Crystal  Symmetry  Case  Method  Remark  Result
FeIr3  Pm-3m, no. 221  Pt substituting for Ir, 8.33% Pt-doped  GGA-PBEsol  -  DOS near E_F (about ±0.4 eV) 1.215 states/eV per atom; DOS spin polarization near E_F 16.79 %
Ge13Si  R3, no. 146  -  rSCAN  doubtful: it includes the strain energy of another functional's geometry  heat of formation 0.00 eV per atom
chalcopyrite silver indium selenide(110)  I-42d, no. 122  6.4 Å thick film  r²SCAN  -  ionization potential (IP) 5.90 eV
V2MoCo  Fm-3m, no. 225  neutral missing Mo atom, periodic cell with 32 atoms  PBEsol+DMFT  -  maximum dynamically screened moment of a d shell in the paramagnetic state 0.539 μ_B; instantaneous d-shell moment (maximum over sites) 1.929 μ_B
MoGaO4  I4_1md, no. 109  -  r²SCAN  -  unit-cell parameter a 6.400 Å; length of lattice vector c 6.215 Å; mass per unit volume 5.993 g/cm^3; average nearest-neighbor distance 1.902 Å; minimum interatomic distance 1.887 Å
MgHfZrPd(110)  P4mm, no. 99  13.8 Å thick film  r²SCAN  -  WF 3.90 eV
BaIrGa2(10-10)  P6_3/mmc, no. 194  11.1 Å thick film  SG4  -  WF 2.98 eV
V4Mo  -  (0001) thin film, parent-cubic {111} orientation, thickness of about 9 Å, with replacement of the outermost vanadium by tantalum  r²SCAN  -  WF 3.22 eV